First-principles data

formula & case & theory & intensity-weighted mean harmonic frequency [cm-1] \\
\hline
Si(111) with a full monolayer of H in on-top sites & band of the bend of SiH bonded to three Si (18 modes per cell), supercell cross-section 1.2 nm² & DFT (PBEsol) & 589 \\